Mg$_2$NiO$_3$(11$\bar{2}$0) surface (P$\bar{3}$m1, No. 164), t$_{film}$ = 6.0 Å | HSE06 hybrid DFT | E$_{vac}$ − E$_{CBM}$ 2.55 eV
BaMg$_3$(10$\bar{1}$1) surface (P6$_3$/mmc, No. 194), t$_{film}$ = 8.2 Å | DFT (PBEsol) (remark: doubtful: the cell, or its vacuum, may be too small for this result) | surface energy σ 0.46 J/m2
CoAu$_2$AgIn(11$\bar{2}$0) surface (P3m1, No. 156), t$_{film}$ = 8.7 Å | DFT (PBEsol) (remark: doubtful: the cells may differ in a second way, such as a distortion that only some of them made, so their differences needn't come from the stated change) | WF 4.64 eV
strontium metasilicate (Pm$\bar{3}$m, No. 221), Nb at the Sr position ($\mathrm{Nb_{Sr}}$), sublattice concentration 1/7 | PBEsol+DMFT | maximum PM-phase persistent d-shell moment 2.857 Bohr magnetons | largest instantaneous d-shell magnetic moment 2.942 Bohr magnetons
CaLa$_2$SnO (P4/mmm, No. 123) | r2SCAN meta-GGA | a-axis length 5.078 Å | c 4.838 Å
gallium orthovanadate(001) surface (C2/m, No. 12), t$_{film}$ = 12.4 Å | HSE06 hybrid DFT | surface energy σ 0.27 J/m2
Mg$_2$NiCu (Fm$\bar{3}$m, No. 225) | optPBE-vdW | ΔE$_f$ -0.16 eV atom⁻¹
B8N3P4As (Pmm2), Zn substituting for B (site 1 of 6), 6.25% Zn | DFT (PBEsol) (remark: doubtful) | net spin magnetic moment per cell 0.319 Bohr magnetons | highest spin magnetic moment among all atomic sites 0.031 Bohr magnetons
trilead tetraoxide (Pbam, No. 55), Li at the Pb position ($\mathrm{Li_{Pb}}$) (site 1 of 2), sublattice concentration 1/12 | DFT (PBEsol) | substitution energy 1.83 eV
ZnVO$_3$ (Cmcm, No. 63) | HSE06 hybrid DFT | ΔE$_f$ -2.23 eV atom⁻¹
CdHgSeTe(010) surface (Pmc2$_1$, No. 26), t$_{film}$ = 7.7 Å | DFT-LDA | E$_{vac}$ − E$_{CBM}$ 4.35 eV
K2CdSnS4 (C2), neutral K interstitial, 32-atom cell | DFT-LDA (remark: doubtful: the moment doesn't fit the electron count, so bands are partly filled on this k-mesh) | net spin magnetic moment per cell 0.749 Bohr magnetons | highest spin magnetic moment among all atomic sites 0.196 Bohr magnetons
Mg$_2$YAs$_2$, film with its surfaces parallel to the (11$\bar{2}$0) planes, thickness ≈ 11 Å, indices referred to the ordered cell | r2SCAN meta-GGA | average DOS within approximately ±0.2 eV of the Fermi level 0.450 states/eV per atom
ScV2Ga4 (I4/mmm), (101) surface, 12.0 Å film | r2SCAN meta-GGA | WF 4.73 eV
TiNb$_4$WC$_4$ (P$\bar{1}$, No. 2) | HSE06 hybrid DFT | average DOS within approximately ±0.4 eV of the Fermi level 0.311 states/eV per atom
CuIn$_2$Sb$_2$ (P2$_1$/c, No. 14) | PET-OMAD-S (machine-learned potential) | Voigt–Reuss–Hill shear modulus 17.51 GPa | isotropic Young's modulus in the Voigt–Reuss–Hill (VRH) scheme 47.37 GPa | ν$_{VRH}$ 0.353 | longitudinal sound velocity v$_l$ (polycrystalline) 3.183 km/s | transverse acoustic velocity v$_T$ in polycrystalline form 1.518 km/s | Debye temperature from elastic constants 177.6 K